Calculations on monoclinic ZrO2, space group P21/c, with In on 12.5% and Nb on 12.5% of cation sites (stress-free, one quasi-random Zr24In4Nb4O64 cell) with LDA (remark: not checked against measurements) yield an energy relative to the polar Pca21 phase of -28.0 meV per formula unit.
With r2SCAN, we obtain for monoclinic HfO2, space group P21/c, with Sc on 12.5% and Ta on 12.5% of cation sites (stress-free, one quasi-random Hf24Sc4Ta4O64 cell) (remark: not checked against measurements) an energy relative to the polar Pca21 phase of -61.1 meV per formula unit.
Calculations on antipolar orthorhombic (Pbca) Hf0.5Zr0.5O2 with La on 6.25% of the cation sites, Ti on 3.12% of the cation sites and compensating vacancies on 1.56% of the O sites (stress-free, one quasi-random Zr15Hf14La2TiO63 cell) with r2SCAN (remark: not checked against measurements) yield an energy relative to the polar Pca21 phase of -7.8 meV per formula unit.
Calculations on antipolar orthorhombic (Pbca) Hf0.5Zr0.5O2 doped with 18.8 cat.% Dy, charge-compensated by oxygen vacancies on 4.69% of the O sites (stress-free, one quasi-random Hf13Zr13Dy6O61 cell) with r²SCAN+rVV10 (remark: not checked against measurements; the polar phase is strongly distorted; a more distorted form of the stress-free polar phase is lower; the antipolar phase is strongly distorted; a more distorted form of the stress-free antipolar phase is lower) yield an energy relative to the polar Pca21 phase of -23.0 meV per formula unit.
With HSE06 on r²SCAN+rVV10 geometries, we obtain for ZrO2 in the antipolar Pbca phase with Y substituting on 6.25% of cation sites and O-site vacancies on 1.56% (compensating) plus 1.56% (uncompensated) of O sites (stress-free, one quasi-random Zr30Y2O62 cell) (remark: not checked against measurements) an energy relative to the polar Pca21 phase of -1.6 meV per formula unit.
Calculations on Al-doped monoclinic HfO2 (P21/c) with Al on 18.8% of cation sites and charge-compensating vacancies on 4.69% of O sites (stress-free, one quasi-random Hf26Al6O61 cell) with r²SCAN+rVV10 (remark: not checked against measurements; the polar phase is strongly distorted) yield an energy relative to the polar Pca21 phase of -79.9 meV per formula unit.
Calculations on Nb,N-codoped monoclinic HfO2 (P21/c) with Nb on 12.5% of cation sites and N on 6.25% of anion sites (stress-free, one quasi-random Hf28Nb4O60N4 cell) with r²SCAN+rVV10 (remark: not checked against measurements) yield an energy relative to the polar Pca21 phase of -55.7 meV per formula unit.
Calculations on antipolar orthorhombic (Pbca) ZrO2 with Ge on 6.25% of the cation sites, with the dopants filling adjacent cation planes in turn, normal to the polar phase's c axis (stress-free, Zr30Ge2O64 cell) with r2SCAN (remark: not checked against measurements) yield an energy relative to the polar Pca21 phase of 31.3 meV per formula unit.
With r²SCAN+rVV10, we obtain for Gd-doped monoclinic ZrO2 (P21/c) with Gd on 18.8% of cation sites and charge-compensating vacancies on 4.69% of O sites (stress-free, one quasi-random Zr26Gd6O61 cell) (remark: not checked against measurements; the polar phase is strongly distorted; a more distorted form of the stress-free polar phase is lower) an energy relative to the polar Pca21 phase of -4.9 meV per formula unit.
With r2SCAN, we obtain for Pbca ZrO2 doped with 3.12% Ge on the cation sublattice plus 1.56% uncompensated vacancies on the O sublattice (stress-free, one quasi-random Zr31GeO63 cell) (remark: not checked against measurements) an energy relative to the polar Pca21 phase of -3.2 meV per formula unit.
Calculations on yttrium-substituted tetragonal HfO2 (P42/nmc) with a cation doping level of 6.25%, a compensating vacancy concentration of 1.56% of O sites and sequential dopant filling of adjacent cation layers parallel to (010) of the ferroelectric phase (stress-free, Hf30Y2O63 cell) with LDA (remark: the same calculation in r2SCAN+rVV10 missed its lab check; the tetragonal cell is distorted, and is tetragonal only on average) yield an energy relative to the polar Pca21 phase of 32.0 meV per formula unit.
Calculations on monoclinic (P21/c) Hf0.5Zr0.5O2 with La on 6.25% of the cation sites, Y on 6.25% of the cation sites and compensating vacancies on 3.12% of the O sites (stress-free, one quasi-random Hf14Zr14La2Y2O62 cell) with LDA (remark: not checked against measurements) yield an energy relative to the polar Pca21 phase of -6.9 meV per formula unit.
With HSE06 on r²SCAN+rVV10 geometries, we obtain for tetragonal (P42/nmc) ZrO2 co-doped with 6.25 at.% Lu and 6.25 at.% Nb (cation basis) (stress-free, one quasi-random Zr28Lu2Nb2O64 cell) (remark: the same calculation in r2SCAN+rVV10 missed its lab check) an energy relative to the polar Pca21 phase of 19.7 meV per formula unit.
With LDA, we obtain for tetragonal (P42/nmc) Hf0.5Zr0.5O2 with Y on 12.5% of the cation sites, Ti on 6.25% of the cation sites and compensating vacancies on 3.12% of the O sites (stress-free, one quasi-random Hf13Zr13Y4Ti2O62 cell) (remark: the same calculation in r2SCAN+rVV10 missed its lab check; the tetragonal cell is distorted, and is tetragonal only on average) an energy relative to the polar Pca21 phase of -28.9 meV per formula unit.
Calculations on Y/Ga co-doped ZrO2 (6.25/6.25 cat.%, antipolar o-phase, Pbca) with 3.12% of its O sites vacant for charge balance (stress-free, one quasi-random Zr28Y2Ga2O62 cell) with r²SCAN+rVV10 (remark: not checked against measurements) yield an energy relative to the polar Pca21 phase of 2.9 meV per formula unit.
With r2SCAN, we obtain for tetragonal (P42/nmc) ZrO2 with Y on 12.5% of the cation sites, Ti on 6.25% of the cation sites and compensating vacancies on 3.12% of the O sites (stress-free, one quasi-random Zr26Y4Ti2O62 cell) (remark: the same calculation in r2SCAN+rVV10 missed its lab check; the polar phase is strongly distorted) an energy relative to the polar Pca21 phase of -24.0 meV per formula unit.